* Si3N4/Al0.25Ga0.75N structure with polar interfaces, N dangling bond (backed by three Ga) (charge 0; spin moment 1 μB; 1.0 Å into the Al0.25Ga0.75N from the interface at the N face (000-1) of Al0.25Ga0.75N; nearest its centre are N at 0.0 Å, Ga at 1.9 Å and Ga at 1.9 Å) in a stack: PBEsol on HSE06 geometries (remark: atoms' shifts narrowly missed their lab check; one small model of the interface) initial-state contribution to the defect-induced N 1s binding-energy shift ΔE_B of an individual atom 3.1 Å from the defect center (algebraically higher of 2 distinct shifts at that distance) 0.25 eV, change in N 1s binding energy on introducing the defect (initial-state model, 3-atom average for the lower-valued of 2 kinds of site 3.2 Å from the defect centre) -0.06 eV, initial-state contribution to the defect-induced N 1s binding-energy shift ΔE_B of an individual atom 3.2 Å from the defect center (algebraically higher of 2 distinct shifts at that distance) 0.06 eV, defect-induced initial-state N 1s binding-energy shift averaged over 2 atoms 3.3 Å from the defect center -0.06 eV